First-principles data

Task: estimate the PBEsol result for orthorhombic AlV4B5 (Amm2, No. 38) (at 4.5 GPa).
Answer: atomic volume 9.2 Å³ per atom

Q: What does PET-OMat-S (machine-learned potential) give for tetragonal Al2GaFe5 (P4/mmm, No. 123)?
A: The K_0 is 89 GPa.

Q: What does HSE06 give for theta-Al2O3 (+2.25% shear strain between [100] and [010]) (remark: doubtful: the differences between the cells may be largely numerical noise or rounding)?
A: The electron effective mass m* is 0.38 m₀.

Q: What does HSE06 give for hexagonal NbB2 (P6_3/mmc, No. 194) (on the lattice of WB2)?
A: The density of electronic states g(E) within roughly 0.4 eV on either side of the Fermi level is 0.098 states/eV per atom, the elastic stiffness coefficient c13 is 241.2 GPa, the elastic stiffness coefficient c33 is 826.8 GPa and the elastic stiffness coefficient c44 is 312.5 GPa.

Task: estimate the WC result for trigonal VTaHf5C3 (P3m1, No. 156) (at 4.5 GPa).
Answer: density of electronic states g(E) within roughly 0.2 eV on either side of the Fermi level 0.617 states/eV per atom, spin polarization near the Fermi level 3.30 % and largest local spin magnetic moment μ_spin 0.938 Bohr magnetons

Q: What does PBEsol give for tetragonal Ni2PdCu3Fe6 (P4/mmm, No. 123) (-1.5% biaxial strain in the (001) plane)?
A: The magnetization M is 1.43 Bohr magnetons per atom.

Task: estimate the r2SCAN result for V3Mn4Si (R-3m) (remark: doubtful).
Answer: atomic volume 11.6 Å³ per atom

Q: What does rVV10 give for C9H3I2NO2S (C2/c) (remark: doubtful)?
A: The directionally averaged hole effective mass (harmonic mean) is 4.420 m₀.

Task: estimate the PBEsol result for tetragonal Zn2Ni9Fe (P4/mmm, No. 123).
Answer: unit cell dimension a 3.507 Å, lattice parameter c 10.51 Å, D_calc 9.184 g/cm^3, nearest-neighbor distance averaged over all atoms 2.461 Å, shortest Ni–X distance (X in the first shell) 2.443 Å and maximum first-shell bond length around nickel 2.509 Å

Task: estimate the HSE06+D3(BJ) result for hexagonal W3TaSe8 (P-6m2, No. 187) (+1% uniaxial strain along [11-20]).
Answer: density of electronic states g(E) within roughly 0.4 eV on either side of the Fermi level 0.150 states/eV per atom

Task: estimate the PET-MAD-S 1.6 (machine-learned potential) result for orthorhombic Sc3SbIn2F14 (Imm2, No. 44) (remark: without LO-TO splitting).
Answer: top zone-centre optical mode 565 cm^-1

Q: What does PET-OMAD-S+D3(BJ) (machine-learned potential) give for monoclinic Ga2InSe3 (C2/m, No. 12)?
A: The E_form is -0.46 eV atom⁻¹.

Q: What does r2SCAN give for orthorhombic Mn2CdO4 (Imma, No. 74)?
A: The K_0 is 139 GPa.

Task: estimate the HSE06 result for orthorhombic In4AgCuAu2Te8 (Amm2, No. 38).
Answer: calculated E_gap 0.36 eV

Task: estimate the r2SCAN result for rhombohedral ScLuO3 (R3m, No. 160).
Answer: E_form -3.81 eV atom⁻¹

Q: What does r2SCAN give for monoclinic Hg2Cs2S3 (C2/m, No. 12)?
A: The directionally averaged hole effective mass (harmonic mean) is 0.621 m₀.